{"formula": "cubic HfSb", "sg": "P2₁3, no. 198", "case": "(201)-oriented surface", "xc": "r2SCAN", "work function [eV]": 4.08}
{"formula": "monoclinic Nb₂Ta₂C₃", "sg": "C2/m, no. 12", "case": "(31-1)-oriented surface", "xc": "r2SCAN", "work function [eV]": 3.71}
{"formula": "NiAs-type TiSb", "sg": "P63/mmc", "case": "(20-23) surface", "xc": "r2SCAN", "work function [eV]": 4.25}
{"formula": "BaAuSi", "sg": "P213", "case": "(110) surface", "xc": "r2SCAN", "work function [eV]": 2.13}
{"formula": "hexagonal Nb₅N₆", "sg": "P6₃/mcm, no. 193", "case": "(11-20)-oriented surface", "xc": "r2SCAN", "work function [eV]": 3.68}
{"formula": "hexagonal PdMg₃", "sg": "P6₃/mmc, no. 194", "case": "(10-10)-oriented surface", "xc": "r2SCAN", "work function [eV]": 3.34}
{"formula": "tetragonal Cu₄Y₅La", "sg": "P4/m, no. 83", "case": "(210)-oriented surface", "xc": "r2SCAN", "work function [eV]": 2.90}
{"formula": "Sr2Ga", "sg": "Pnma", "case": "(001) surface", "xc": "r2SCAN+rVV10", "work function [eV]": 2.51}
{"formula": "triclinic CuZr₆O", "sg": "P-1, no. 2", "case": "(010)-oriented surface", "xc": "r2SCAN", "work function [eV]": 3.36}
{"formula": "α-titanium", "sg": "P6₃/mmc, no. 194", "case": "(11-22)-oriented surface", "experiment": "Ti (hcp, P63/mmc): work function = 4.33 eV", "xc": "r2SCAN", "work function [eV]": 3.68}
{"formula": "Dy11Ni4In9", "sg": "Cmmm", "case": "(100) surface, no spin", "xc": "r2SCAN", "work function [eV]": 2.99}
{"formula": "tetragonal Pt₂GdSi₂", "sg": "P4/nmm, no. 129", "case": "(100)-oriented surface", "xc": "r2SCAN+rVV10", "work function [eV]": 4.33}
{"formula": "orthorhombic AlZr₃C", "sg": "Cmcm, no. 63", "case": "(010)-oriented surface", "xc": "r2SCAN", "work function [eV]": 3.82}
{"formula": "MoPd7", "sg": "C2/m", "case": "(10-1) surface", "xc": "r2SCAN", "work function [eV]": 4.68}
{"formula": "tetragonal Cu₆CaGe₂", "sg": "P4/mmm, no. 123", "case": "(001)-oriented surface", "xc": "r2SCAN", "work function [eV]": 2.65}
{"formula": "orthorhombic OsScB₂", "sg": "Pnma, no. 62", "case": "(201)-oriented surface", "xc": "r2SCAN", "work function [eV]": 4.02}
{"formula": "monoclinic ZrSc₄O", "sg": "C2/c, no. 15", "case": "(201)-oriented surface", "xc": "r2SCAN", "work function [eV]": 3.13}
{"formula": "Zr5AuIn2", "sg": "P4/mmm", "case": "(101) surface", "xc": "PBEsol", "work function [eV]": 3.83}
{"formula": "tetragonal NiNb₂Si₂", "sg": "P4/mbm, no. 127", "case": "(221)-oriented surface, nonmagnetic calculation", "xc": "r2SCAN", "work function [eV]": 4.47}
{"formula": "hexagonal Ir₂Mg", "sg": "P6₃/mmc, no. 194", "case": "(10-12)-oriented surface", "xc": "r2SCAN", "work function [eV]": 4.53}
{"formula": "Zr2Se", "sg": "Pnnm", "case": "(100) surface", "xc": "r2SCAN", "work function [eV]": 3.83}
{"formula": "CuS2Br6", "sg": "P-1", "case": "(01-2) surface", "xc": "r2SCAN+rVV10", "work function [eV]": 5.52}
{"formula": "orthorhombic Bi₄La₅Se", "sg": "Immm, no. 71", "case": "(103)-oriented surface", "xc": "PBEsol", "work function [eV]": 3.44}
{"formula": "monoclinic Zr₄HfN", "sg": "C2/c, no. 15", "case": "(20-1)-oriented surface", "xc": "r2SCAN", "work function [eV]": 4.26}